DFT results

At the HSE06 hybrid DFT level, RhCu8 in I4/mmm shows an electronic density of states near the Fermi level (within about 0.4 eV) of 0.285 states/eV per atom. At the DFT (PBEsol) level, the point defect Bi_Sb in AuSb in R-3m (substitution level 1/14) shows an electronic density of states near the Fermi level (within about 0.4 eV) of 0.439 states/eV per atom. At the DFT (PBEsol) level, a neutral Cu vacancy in YV4Cu3O12 in Im-3 (40-atom cell) shows an electronic density of states near the Fermi level (within about 0.4 eV) of 0.364 states/eV per atom, a degree of spin polarisation around E_F of 12.85 %, a net magnetic moment of the simulation cell (spin only) of 1.006 μB and a max. atomic spin moment m_s of 0.175 μB. According to r²SCAN+rVV10, the point defect Au_Fe in WFeBa2O6 double perovskite in Fm-3m (substitution level 1/4) (remark: doubtful: the run may have ended in a false, metastable or unconverged electronic or spin state) has an electronic density of states near the Fermi level (within about 0.4 eV) of 0.215 states/eV per atom and a degree of spin polarisation around E_F of -76.19 %. According to r2SCAN meta-GGA, the neutral point defect V_P (next to 3 Hf and 6 Ti) in TiHfP in P31m (27-site supercell) has an electronic density of states near the Fermi level (within about 0.4 eV) of 0.532 states/eV per atom. According to HSE06 hybrid DFT, a neutral Al vacancy in La5GaAl2 in I4/mcm (32-atom cell) has an electronic density of states near the Fermi level (within about 0.4 eV) of 0.852 states/eV per atom. At the r²SCAN+SOC level, the neutral point defect V_Ta (3-fold site) in GaTa3C2 in P6_3/mmc (48-site supercell) shows an electronic density of states near the Fermi level (within about 0.4 eV) of 0.255 states/eV per atom. At the HSE06 hybrid DFT level, PdPt2Ge in Fmmm shows an electronic density of states near the Fermi level (within about 0.4 eV) of 0.212 states/eV per atom. According to rVV10, Sn3ZnZr5 in P6_3/mcm has an electronic density of states near the Fermi level (within about 0.4 eV) of 0.732 states/eV per atom. At the r2SCAN meta-GGA level, Ni6PtFe2 in C2/m shows an electronic density of states near the Fermi level (within about 0.4 eV) of 0.826 states/eV per atom, a degree of spin polarisation around E_F of -65.69 % and a max. atomic spin moment m_s of 3.137 μB. At the rVV10 level, a neutral Br vacancy in CoTeBr in Pmmn (24-atom cell) shows an electronic density of states near the Fermi level (within about 0.4 eV) of 0.698 states/eV per atom, a degree of spin polarisation around E_F of -1.16 % and a max. atomic spin moment m_s of 0.157 μB. At the r²SCAN+D3(BJ)+SOC level, a neutral N interstitial in Ca2Cu3AlGe4 in P-4m2 (30-atom cell) shows an electronic density of states near the Fermi level (within about 0.4 eV) of 0.262 states/eV per atom. At the WC level, Pt5Rh3 in C2 shows an electronic density of states near the Fermi level (within about 0.4 eV) of 1.609 states/eV per atom. According to optPBE-vdW, a neutral Ag vacancy in BaAg2ZnF8 in P-1 (36-atom cell) has an electronic density of states near the Fermi level (within about 0.4 eV) of 0.348 states/eV per atom. According to HSE06 hybrid DFT, the neutral point defect H_i in SnGa5Sr3Ba2 in P-6m2 (33-site supercell) has an electronic density of states near the Fermi level (within about 0.4 eV) of 0.254 states/eV per atom. According to HISS, Nb substituting for Pt in fluorite-type PtSn2 in Fm-3m (1 in 8) has an electronic density of states near the Fermi level (within about 0.4 eV) of 0.325 states/eV per atom. At the HISS level, Au2ZrMg3 in Pmc2_1 shows an electronic density of states near the Fermi level (within about 0.4 eV) of 0.404 states/eV per atom. At the vdW-DF2 level, Ir substituting for Ta (13-fold site) in Ta2Se in P4/nmm (1 in 16) shows an electronic density of states near the Fermi level (within about 0.4 eV) of 0.590 states/eV per atom. According to r²SCAN+SOC, the neutral point defect Ge_i in Ni4La2MgGe3 in P-4m2 (30-site supercell) (remark: doubtful: a label or description may not fit the structure that was computed) has an electronic density of states near the Fermi level (within about 0.4 eV) of 0.595 states/eV per atom. At the HSE06 hybrid DFT level, the point defect Ge_Sn in SnAlAu2Ba in Cmme (substitution level 1/6) shows an electronic density of states near the Fermi level (within about 0.4 eV) of 0.385 states/eV per atom. At the DFT-LDA level, C40 TiSi2 in P6222 shows an electronic density of states near the Fermi level (within about 0.4 eV) of 0.423 states/eV per atom. At the DFT (PBEsol) level, Sn2Pd2Te7Se in P1 shows an electronic density of states near the Fermi level (within about 0.4 eV) of 0.458 states/eV per atom. According to DFT-LDA, a neutral Zr interstitial in ZrBi in P213 (32-atom cell) has an electronic density of states near the Fermi level (within about 0.4 eV) of 0.570 states/eV per atom. At the r²SCAN+rVV10 level, the point defect Co_Ta in MoTaN in P4/nmm (substitution level 1/8) shows an electronic density of states near the Fermi level (within about 0.4 eV) of 0.319 states/eV per atom, a degree of spin polarisation around E_F of -7.20 %, a net magnetic moment of the simulation cell (spin only) of 3.098 μB and a max. atomic spin moment m_s of 2.229 μB.